Crystal & Symmetry & Case & Theory & Remark & Result \\
\hline
HfO$_2$ & Pca2$_1$ & N–Si defect pair (NO–SiHf) & r2SCAN meta-GGA & N_O–Si_Hf(+4) has rearranged away from the named sites & pairing energy ((N$_{\mathrm{O}}$-Si$_{\mathrm{Hf}}$)$^{4+}$ formed from N$_{\mathrm{O}}^{3+}$ + Si$_{\mathrm{Hf}}^{+}$, energy released on pairing) 2.67 eV \\
alpha-SrCN$_2$ & - & (010) face, top layer SrCN$_2$, then SrCN$_2$ & r2SCAN meta-GGA & - & surface energy 0.7 J m-2 \\
Li7Ge2 & Cmmm & (010) surface, ending in Ge over Li & r2SCAN meta-GGA & - & surface energy 0.8 J m-2 \\
BaTi5O11 & P21/c & Al on Ti's site, site 4e at 0.49 0.17 0.07, in the growth that favours it most & r²SCAN with HSE06 band edges & further charges may be stable & defect formation energy of the -1 charge state for E$_F$ at the valence band edge 2.52 eV \\
Pb2O3 & P21/c & (100) surface, ending in Pb over O and O, from the bulk band edges & r2SCAN meta-GGA & - & electron affinity (EA) 4.2 eV \\
ordered BaTe$_{0.25}$Se$_{0.5}$S$_{0.25}$ & Imma & (013) face, top layer a half-occupied layer of Ba, then Te$_2$SeS, from the bulk band edges & HSE06 hybrid DFT & - & IP 4.2 eV \\
Sr$_6$Y$_2$Al$_4$O$_{15}$ & C2 & Al-on-Y antisite defect (AlY) & r²SCAN with HSE06 band edges & further charges may be stable & ε(0/2-) − E$_v$ 5.38 eV; E$_c$ − ε(0/2-) 0.34 eV \\
SO$_3$ & P2$_1$/c & (100) face, top layer a half-occupied layer of O, then a half-occupied layer of S, a half-occupied layer of O, a half-occupied layer of S, a half-occupied layer of O and 2 O, from the bulk band edges & HSE06 hybrid DFT & - & IP 10.6 eV \\
MgZrN$_2$ & I4$_1$/amd & (001) face, top layer N, then MgZr & r2SCAN meta-GGA & - & computed energy gap at the surface 0.68 eV \\
Ni3Mo2O8(SeO3) & P-1 & (001) surface, ending in O over 2 O, from the bulk band edges & HSE06 hybrid DFT & - & IP 7.9 eV \\
CaPdPt$_2$O$_6$ & Cmmm & (001) face, top layer a half-occupied layer of Pt$_2$O$_2$, then CaPdO$_4$, from the bulk band edges & HSE06 hybrid DFT & - & electron affinity (EA) 4.5 eV \\
SrIr2P2 & P3221 & (0001) surface, ending in P over SrIr, from the bulk band edges & HSE06 hybrid DFT & - & electron affinity (EA) 3.1 eV \\
Zr8C3N2 & C2/m & (110) surface, ending in 2 Zr over CN & r2SCAN meta-GGA & - & workfunction 3.2 eV \\
β-Ga$_2$O$_3$ & C2/m & Zn–Li defect pair (Zn$_{\mathrm{Ga}}$–Li$_{\mathrm{i}}$) & r2SCAN meta-GGA & - & ε(2+/+) − E$_v$ -0.32 eV; ε(+/0) − E$_v$ -0.07 eV \\
zinc-blende AlAs & F-43m & O on As's site next to interstitial H & r2SCAN meta-GGA & - & metastable ε(2+/+) − E$_v$ 0.54 eV \\
BaSrZnWO6 & Fm-3m & random alloy & r2SCAN meta-GGA & The cell didn't keep the structure that is given, since the atoms of one kind of site moved 0.11 Å together, so its values are those of a distorted form & mean Ba–O bond distance in the given structure 2.86 angstrom; mean Sr–O bond distance in the given structure 2.82 angstrom \\